Crystal; Space group; Case; Method; Remark; Result
In3Te; Pnma; (001) surface, 9.7 Å film; PBEsol; doubtful; density of states within about 0.2 eV of the Fermi level 0.399 states/eV per atom
LaZnRhGe2(100); I-4m2, #119; film 4.2 angstroms in thickness; BEEF-vdW; doubtful; density of states within about 0.2 eV of the Fermi level 0.697 states/eV per atom
Au2Cu2Sn; P4/mbm; (100) surface, 10.4 Å film; PBEsol; -; density of states within about 0.2 eV of the Fermi level 0.307 states/eV per atom
BaPtAl2(001); Cmcm, #63; film 7.3 angstroms in thickness; HSE12s; doubtful; density of states within about 0.2 eV of the Fermi level 0.610 states/eV per atom
Mg2Au3Bi; P4/mmm, #123; -; OFR2; -; density of states within about 0.2 eV of the Fermi level 0.362 states/eV per atom
silver nickel oxide (AgNiO2); -; film, in (100) orientation,, thickness: approx. 10 Å, indexing: ordered cell, substitution: Se for outermost O; r2SCAN; -; "density of states within about 0.2 eV of the Fermi level 0.124 states/eV per atom; spin polarisation near the Fermi level 38.51 %; largest spin moment on one atom 1.355 μB"
YIrZn(100); Cmcm, #63; film 4.1 angstroms in thickness; PBEsol; -; density of states within about 0.2 eV of the Fermi level 0.506 states/eV per atom
Ca2Pd6Ge3(10-10); P-62m, #189; film 6.3 angstroms in thickness; r2SCAN; -; density of states within about 0.2 eV of the Fermi level 0.444 states/eV per atom
Mg4CuZn(100); I422, #97; film 16.4 angstroms in thickness; PBEsol+D3(BJ); doubtful; density of states within about 0.2 eV of the Fermi level 0.424 states/eV per atom
Ti2V2CN3; R-3m; -; r2SCAN; -; density of states within about 0.2 eV of the Fermi level 0.552 states/eV per atom
CaPt2In; P63/mmc, #194; -; mBEEF; -; density of states within about 0.2 eV of the Fermi level 0.393 states/eV per atom
Ni4Au3; I4/mmm; (100) surface, 6.9 Å film; BEEF-vdW; -; "density of states within about 0.2 eV of the Fermi level 1.323 states/eV per atom; spin polarisation near the Fermi level -71.04 %; largest spin moment on one atom 0.666 μB"